Relaxed structures from a DFT study of Cr on Ga's site at the Ga core of the Lomer edge dislocation in GaAs (F-43m)

They can include metastable forms and reference structures, such as a clean host or a free molecule. Learned potentials proposed many of the starting structures, and made any amorphous part.

The defect in the dipole's cell (As280CrGa279, charge -1, net moment 4 μB), relaxed in r2SCAN:
560
Lattice="19.9079 -20.1493 -2.0116 19.9108 20.1493 1.9971 0 0 16.0337" pbc="T T T"
Ga 19.939 -18.005 -0.008
As 22.031 -16.575 -0.009
As 18.069 -16.506 -0.008
Ga 24.438 -12.302 -0.011
Ga 20.443 -12.248 -0.008
Ga 16.546 -12.137 -0.007
Ga 12.632 -11.973 -0.005
As 26.519 -10.902 -0.011
As 18.533 -10.751 -0.007
As 22.461 -10.82 -0.009
As 10.618 -10.666 -0.004
As 14.639 -10.672 -0.006
Ga 8.631 -6.663 -0.002
Ga 12.597 -6.662 -0.004
Ga 16.494 -6.552 -0.005
Ga 20.369 -6.473 -0.008
Ga 24.383 -6.473 -0.01
Ga 28.474 -6.388 -0.012
Ga 32.58 -6.385 -0.012
As 10.613 -5.35 -0.001
As 6.726 -5.213 -0.001
As 14.5 -5.209 -0.003
As 18.357 -5.032 -0.007
As 22.322 -5.028 -0.009
As 26.361 -4.979 -0.01
As 34.69 -4.977 -0.013
As 30.525 -4.863 -0.012
Ga 9.362 -1.182 0.015
Ga 11.81 -1.196 0.006
Ga 5.538 -0.823 -0.018
Ga 15.673 -0.805 -0.006
Ga 1.528 -0.743 -0.002
Ga 19.695 -0.738 -0.008
Ga 23.732 -0.697 -0.009
Ga 37.316 -0.697 -0.015
Ga 27.815 -0.622 -0.011
Ga 33.235 -0.622 -0.013
As 19.541 -19.405 1.997
Ga 18.294 -15.092 1.996
Ga 22.259 -15.15 1.99
As 24.363 -13.767 1.985
As 20.333 -13.672 1.995
As 16.477 -13.515 1.998
Ga 18.53 -9.355 1.997
Ga 22.46 -9.371 1.993
Ga 26.505 -9.409 1.99
Ga 10.617 -9.322 2
Ga 14.626 -9.324 1.998
As 8.607 -8.008 2.001
As 12.624 -8.006 1.999
As 16.578 -7.925 1.998
As 20.475 -7.9 1.995
As 24.47 -7.935 1.993
As 28.513 -7.887 1.992
Ga 10.61 -4.012 2
Ga 6.832 -3.845 2.002
Ga 14.376 -3.84 1.999
Ga 18.157 -3.616 1.996
Ga 22.132 -3.594 1.995
Ga 26.224 -3.521 1.994
Ga 34.825 -3.52 1.991
Ga 30.526 -3.366 1.992
As 8.784 -2.501 2
As 12.426 -2.488 2.001
As 5.104 -2.204 2.004
As 16.109 -2.201 1.997
As 20.051 -2.144 1.996
As 24.062 -2.118 1.995
As 36.985 -2.118 1.99
As 28.223 -2.022 1.993
As 32.825 -2.022 1.992
Cr 8.328 1.955 2.006
Ga 13.089 1.973 1.997
Ga 4.038 2.083 2.004
Ga 17.206 2.108 1.996
Ga 21.206 2.149 1.996
Ga 25.132 2.21 1.995
Ga 35.923 2.21 1.99
Ga 28.794 2.682 1.994
Ga 32.26 2.681 1.991
As 10.758 3.118 1.996
As 6.249 3.347 2
As 15.048 3.482 1.998
As 19.122 3.59 1.997
As 23.077 3.644 1.996
As 26.774 3.936 1.994
As 34.28 3.936 1.991
As 30.527 4.28 1.993
Ga 8.61 7.69 2
Ga 12.653 7.722 1.999
Ga 16.721 7.869 1.998
Ga 20.709 7.906 1.996
Ga 24.602 8.014 1.995
Ga 28.514 8.176 1.994
As 10.622 9.231 1.999
As 14.644 9.271 1.999
As 18.695 9.342 1.998
As 22.616 9.402 1.996
As 26.508 9.477 1.995
Ga 24.644 13.595 1.995
Ga 16.764 13.683 1.998
Ga 20.772 13.677 1.997
As 18.82 15.124 1.998
As 22.781 15.115 1.997
Ga 19.945 -18.003 4
As 22.038 -16.567 3.999
As 18.072 -16.506 4.001
Ga 24.441 -12.303 3.989
Ga 20.443 -12.248 3.999
Ga 16.545 -12.136 4.002
Ga 12.632 -11.973 4.003
As 26.519 -10.902 3.992
As 18.534 -10.75 4.001
As 22.462 -10.821 3.995
As 10.617 -10.666 4.004
As 14.639 -10.671 4.003
Ga 8.631 -6.663 4.005
Ga 12.597 -6.662 4.003
Ga 16.494 -6.552 4.001
Ga 20.369 -6.474 3.999
Ga 24.383 -6.473 3.997
Ga 28.473 -6.388 3.996
Ga 32.579 -6.385 3.996
As 10.613 -5.35 4.002
As 6.726 -5.213 4.004
As 14.5 -5.209 4
As 18.357 -5.032 4
As 22.322 -5.028 3.999
As 26.361 -4.979 3.998
As 34.689 -4.977 3.995
As 30.525 -4.862 3.996
Ga 9.361 -1.183 3.986
Ga 11.809 -1.195 3.994
Ga 5.537 -0.826 4.029
Ga 15.673 -0.806 4.001
Ga 1.528 -0.743 4.01
Ga 19.695 -0.738 4.001
Ga 23.732 -0.697 4
Ga 37.315 -0.697 3.994
Ga 27.816 -0.622 3.998
Ga 33.235 -0.622 3.996
As 13.489 0.55 3.99
As 7.657 0.552 3.974
As 3.652 0.683 4.01
As 17.562 0.699 4
As 21.592 0.747 4.001
As 25.623 0.822 4
As 35.426 0.824 3.995
As 29.281 1.344 3.998
As 31.769 1.343 3.996
Ga 10.686 4.626 3.985
Ga 6.415 4.851 3.977
Ga 14.855 4.917 4.004
Ga 18.898 5.012 4.002
Ga 22.857 5.059 4
Ga 26.684 5.309 3.999
Ga 34.374 5.309 3.995
Ga 30.529 5.58 3.997
As 8.601 6.175 3.994
As 12.686 6.233 4.012
As 16.814 6.42 4.005
As 20.823 6.484 4.001
As 24.671 6.636 4
As 28.52 6.841 3.998
As 32.537 6.841 3.996
Ga 10.621 10.736 4.002
Ga 14.648 10.756 4.005
Ga 18.69 10.787 4.002
Ga 22.615 10.797 4
Ga 26.517 10.824 3.999
As 16.68 12.224 4.003
As 24.566 12.225 3.999
As 12.633 12.267 4.004
As 20.672 12.253 4.001
Ga 22.979 16.531 4.001
Ga 19.008 16.556 4.002
As 21.084 18.001 4.001
As 19.549 -19.403 6.005
Ga 18.292 -15.09 6.005
Ga 22.255 -15.144 6.002
As 20.329 -13.669 6.005
As 24.346 -13.744 6.002
As 16.475 -13.513 6.007
Ga 18.53 -9.355 6.004
Ga 22.46 -9.372 6
Ga 26.505 -9.409 5.998
Ga 10.617 -9.322 6.008
Ga 14.626 -9.324 6.006
As 8.608 -8.007 6.008
As 12.624 -8.006 6.007
As 16.578 -7.924 6.005
As 20.475 -7.9 6.002
As 24.47 -7.936 6.001
As 28.512 -7.886 6
Ga 10.61 -4.006 5.997
Ga 6.843 -3.848 6.007
Ga 14.377 -3.843 6.002
Ga 18.159 -3.618 6.004
Ga 22.133 -3.596 6.003
Ga 26.225 -3.522 6.002
Ga 34.825 -3.52 6
Ga 30.525 -3.367 6.001
As 8.785 -2.486 5.997
As 12.431 -2.487 5.995
As 5.099 -2.223 6.021
As 16.111 -2.204 6.003
As 20.052 -2.145 6.004
As 24.062 -2.118 6.004
As 36.985 -2.117 5.998
As 28.223 -2.022 6.002
As 32.825 -2.021 6
Ga 8.153 1.87 5.996
Ga 13.047 1.916 6.001
Ga 4.045 2.091 6.008
Ga 17.184 2.103 6.004
Ga 21.196 2.149 6.005
Ga 25.128 2.209 6.004
Ga 35.925 2.21 5.999
Ga 28.793 2.682 6.002
Ga 32.26 2.681 6
As 10.622 3.096 5.995
As 6.233 3.455 6.013
As 14.999 3.469 6.005
As 19.104 3.587 6.006
As 23.07 3.643 6.005
As 26.771 3.936 6.003
As 34.281 3.936 6
As 30.527 4.279 6.001
Ga 8.607 7.69 5.994
Ga 12.651 7.725 6.011
Ga 16.72 7.87 6.009
Ga 20.708 7.907 6.005
Ga 24.601 8.014 6.004
Ga 28.514 8.176 6.002
As 10.62 9.23 6.006
As 14.642 9.271 6.012
As 18.695 9.343 6.007
As 22.615 9.402 6.004
As 26.507 9.477 6.003
Ga 24.644 13.595 6.004
Ga 16.763 13.684 6.008
Ga 20.772 13.677 6.005
As 18.82 15.125 6.006
As 22.781 15.114 6.004
Ga 19.947 -18.002 8.009
As 22.041 -16.566 8.008
As 18.074 -16.506 8.009
Ga 24.432 -12.289 8.007
Ga 20.439 -12.246 8.009
Ga 16.543 -12.135 8.011
Ga 12.631 -11.972 8.012
As 26.514 -10.895 8.006
As 22.455 -10.813 8.007
As 10.617 -10.665 8.013
As 14.637 -10.669 8.012
As 18.531 -10.748 8.01
Ga 8.636 -6.663 8.012
Ga 12.596 -6.658 8.008
Ga 16.495 -6.553 8.008
Ga 20.371 -6.476 8.008
Ga 24.383 -6.475 8.007
Ga 28.472 -6.389 8.005
Ga 32.578 -6.386 8.004
As 10.614 -5.343 8.004
As 6.73 -5.215 8.011
As 14.502 -5.209 8.007
As 18.358 -5.034 8.008
As 22.323 -5.029 8.008
As 26.36 -4.98 8.007
As 34.689 -4.977 8.004
As 30.524 -4.864 8.005
Ga 9.395 -1.23 8.013
Ga 11.831 -1.227 8.011
Ga 5.544 -0.827 8.018
Ga 15.678 -0.815 8.009
Ga 1.536 -0.742 8.016
Ga 19.694 -0.739 8.009
Ga 23.731 -0.698 8.008
Ga 37.319 -0.697 8.002
Ga 27.815 -0.622 8.006
Ga 33.236 -0.621 8.005
As 7.738 0.525 8.025
As 13.485 0.536 8.007
As 3.67 0.693 8.017
As 17.558 0.699 8.008
As 21.59 0.747 8.009
As 25.622 0.822 8.008
As 35.429 0.824 8.003
As 29.281 1.344 8.006
As 31.77 1.343 8.004
Ga 10.622 4.618 8.001
Ga 6.402 4.902 8.011
Ga 14.836 4.911 8.009
Ga 18.889 5.011 8.01
Ga 22.852 5.06 8.009
Ga 26.682 5.309 8.007
Ga 34.372 5.309 8.004
Ga 30.528 5.58 8.006
As 8.585 6.2 8.01
As 12.656 6.211 8.009
As 16.8 6.413 8.011
As 20.817 6.483 8.009
As 24.668 6.636 8.008
As 28.519 6.841 8.007
As 32.536 6.842 8.005
Ga 10.618 10.736 8.01
Ga 14.647 10.757 8.014
Ga 18.689 10.787 8.011
Ga 22.614 10.796 8.009
Ga 26.518 10.824 8.007
As 16.68 12.224 8.013
As 24.566 12.223 8.007
As 12.631 12.266 8.012
As 20.671 12.253 8.01
Ga 22.97 16.52 8.014
Ga 19.007 16.556 8.011
As 21.084 18 8.011
As 19.55 -19.403 10.013
Ga 18.292 -15.09 10.014
Ga 22.255 -15.143 10.013
As 20.329 -13.669 10.013
As 24.346 -13.743 10.011
As 16.475 -13.514 10.014
Ga 18.528 -9.353 10.014
Ga 22.459 -9.371 10.015
Ga 26.505 -9.409 10.013
Ga 10.618 -9.321 10.017
Ga 14.623 -9.32 10.015
As 8.61 -8.004 10.018
As 12.621 -7.999 10.016
As 16.576 -7.922 10.015
As 20.474 -7.9 10.014
As 24.47 -7.936 10.012
As 28.512 -7.886 10.01
Ga 10.617 -4.021 10.017
Ga 6.844 -3.858 10.018
Ga 14.386 -3.853 10.016
Ga 18.162 -3.62 10.013
Ga 22.133 -3.596 10.012
Ga 26.224 -3.522 10.011
Ga 34.826 -3.52 10.008
Ga 30.525 -3.366 10.009
As 8.791 -2.509 10.017
As 12.439 -2.502 10.017
As 5.112 -2.217 10.021
As 16.113 -2.207 10.014
As 20.052 -2.146 10.013
As 24.062 -2.118 10.012
As 36.988 -2.117 10.007
As 28.223 -2.022 10.01
As 32.827 -2.022 10.009
Ga 8.183 1.91 10.019
Ga 13.052 1.911 10.015
Ga 4.051 2.096 10.02
Ga 17.182 2.102 10.013
Ga 21.195 2.149 10.013
Ga 25.127 2.21 10.012
Ga 35.926 2.21 10.007
Ga 28.792 2.682 10.011
Ga 32.26 2.681 10.009
As 10.62 3.104 10.016
As 6.237 3.465 10.019
As 14.997 3.47 10.015
As 19.102 3.587 10.014
As 23.069 3.643 10.013
As 26.771 3.936 10.011
As 34.281 3.935 10.008
As 30.527 4.279 10.01
Ga 8.604 7.703 10.017
Ga 12.638 7.711 10.015
Ga 16.714 7.866 10.014
Ga 20.705 7.906 10.013
Ga 24.6 8.014 10.012
Ga 28.514 8.177 10.011
As 10.618 9.233 10.016
As 14.633 9.263 10.016
As 18.69 9.34 10.014
As 22.614 9.402 10.013
As 26.507 9.478 10.012
Ga 24.647 13.594 10.01
Ga 16.764 13.685 10.016
Ga 20.771 13.675 10.015
As 18.821 15.125 10.015
As 22.78 15.109 10.016
Ga 19.945 -18.003 12.018
As 22.038 -16.567 12.016
As 18.072 -16.505 12.018
Ga 24.44 -12.302 12.024
Ga 20.442 -12.247 12.019
Ga 16.544 -12.135 12.018
Ga 12.632 -11.972 12.02
As 26.518 -10.902 12.018
As 22.462 -10.821 12.02
As 10.618 -10.665 12.021
As 14.638 -10.669 12.018
As 18.533 -10.749 12.018
Ga 8.635 -6.663 12.025
Ga 12.595 -6.658 12.024
Ga 16.494 -6.553 12.021
Ga 20.37 -6.474 12.018
Ga 24.383 -6.473 12.016
Ga 28.473 -6.388 12.015
Ga 32.579 -6.385 12.012
As 10.613 -5.342 12.03
As 6.729 -5.214 12.026
As 14.501 -5.209 12.025
As 18.357 -5.032 12.019
As 22.322 -5.028 12.016
As 26.361 -4.979 12.015
As 34.69 -4.977 12.011
As 30.525 -4.862 12.014
Ga 9.395 -1.229 12.02
Ga 11.831 -1.227 12.023
Ga 5.545 -0.826 12.023
Ga 15.678 -0.815 12.019
Ga 1.536 -0.742 12.025
Ga 19.694 -0.739 12.017
Ga 23.731 -0.697 12.016
Ga 37.32 -0.697 12.011
Ga 27.815 -0.622 12.014
Ga 33.237 -0.621 12.013
As 7.738 0.526 12.016
As 13.485 0.536 12.022
As 3.67 0.693 12.024
As 17.558 0.699 12.017
As 21.59 0.747 12.017
As 25.622 0.823 12.016
As 35.43 0.824 12.011
As 29.281 1.344 12.015
As 31.769 1.342 12.013
Ga 10.623 4.619 12.031
Ga 6.402 4.903 12.026
Ga 14.836 4.911 12.02
Ga 18.889 5.011 12.018
Ga 22.852 5.059 12.017
Ga 26.682 5.309 12.015
Ga 34.372 5.309 12.012
Ga 30.528 5.58 12.014
As 8.585 6.201 12.024
As 12.656 6.211 12.022
As 16.8 6.413 12.018
As 20.817 6.482 12.017
As 24.668 6.636 12.016
As 28.519 6.841 12.015
As 32.536 6.842 12.013
Ga 10.618 10.736 12.023
Ga 14.647 10.757 12.017
Ga 18.689 10.785 12.017
Ga 22.616 10.797 12.016
Ga 26.52 10.826 12.016
As 16.68 12.224 12.017
As 24.569 12.225 12.016
As 12.631 12.266 12.02
As 20.671 12.251 12.017
Ga 22.976 16.524 12.018
Ga 19.009 16.556 12.019
As 21.089 18.002 12.018
As 19.542 -19.405 14.021
Ga 18.294 -15.091 14.022
Ga 22.259 -15.149 14.025
As 24.362 -13.766 14.028
As 20.333 -13.671 14.021
As 16.477 -13.514 14.022
Ga 18.53 -9.355 14.023
Ga 22.459 -9.371 14.021
Ga 26.505 -9.409 14.021
Ga 10.617 -9.322 14.026
Ga 14.626 -9.324 14.024
As 8.608 -8.007 14.028
As 12.624 -8.006 14.025
As 16.578 -7.924 14.025
As 20.475 -7.9 14.022
As 24.47 -7.935 14.02
As 28.513 -7.887 14.018
Ga 10.61 -4.005 14.038
Ga 6.842 -3.848 14.03
Ga 14.377 -3.843 14.029
Ga 18.159 -3.617 14.022
Ga 22.133 -3.595 14.02
Ga 26.225 -3.522 14.019
Ga 34.826 -3.52 14.016
Ga 30.526 -3.366 14.018
As 8.784 -2.485 14.036
As 12.432 -2.486 14.039
As 5.101 -2.22 14.023
As 16.111 -2.204 14.025
As 20.052 -2.145 14.021
As 24.062 -2.118 14.021
As 36.985 -2.118 14.014
As 28.223 -2.022 14.018
As 32.826 -2.022 14.017
Ga 8.155 1.874 14.043
Ga 13.047 1.917 14.028
Ga 4.045 2.092 14.033
Ga 17.184 2.103 14.022
Ga 21.196 2.149 14.021
Ga 25.128 2.21 14.02
Ga 35.925 2.21 14.015
Ga 28.792 2.682 14.019
Ga 32.259 2.681 14.017
As 10.622 3.098 14.037
As 6.233 3.457 14.024
As 14.999 3.469 14.024
As 19.104 3.587 14.022
As 23.07 3.643 14.021
As 26.771 3.936 14.019
As 34.281 3.935 14.016
As 30.527 4.279 14.018
Ga 8.607 7.691 14.039
Ga 12.652 7.726 14.019
Ga 16.72 7.87 14.021
Ga 20.708 7.907 14.02
Ga 24.602 8.014 14.02
Ga 28.515 8.177 14.019
As 10.62 9.231 14.026
As 14.643 9.271 14.019
As 18.695 9.342 14.021
As 22.616 9.403 14.02
As 26.508 9.478 14.019
Ga 24.646 13.594 14.022
Ga 16.763 13.683 14.022
Ga 20.771 13.674 14.021
As 18.821 15.123 14.022
As 22.781 15.11 14.02
As 13.489 0.55 16.039
As 3.652 0.684 16.031
As 17.562 0.699 16.026
As 21.592 0.747 16.025
As 25.624 0.822 16.024
As 35.426 0.824 16.019
As 29.281 1.344 16.023
As 31.769 1.342 16.021
Ga 10.688 4.629 16.045
Ga 14.856 4.918 16.025
Ga 18.899 5.012 16.026
Ga 22.857 5.06 16.025
Ga 26.684 5.31 16.024
Ga 34.373 5.309 16.02
Ga 30.529 5.58 16.022
As 8.602 6.175 16.039
As 12.688 6.235 16.019
As 16.815 6.42 16.024
As 20.823 6.485 16.025
As 24.671 6.637 16.024
As 28.521 6.842 16.023
As 32.537 6.842 16.021
Ga 10.621 10.736 16.03
Ga 14.648 10.756 16.027
Ga 18.69 10.786 16.026
Ga 22.615 10.796 16.025
Ga 26.518 10.824 16.024
As 16.681 12.224 16.027
As 24.567 12.223 16.025
As 12.633 12.267 16.028
As 20.672 12.253 16.026
Ga 22.971 16.521 16.023
Ga 19.007 16.555 16.026
As 21.084 18 16.025
As 7.663 0.558 16.068
Ga 6.415 4.853 16.061
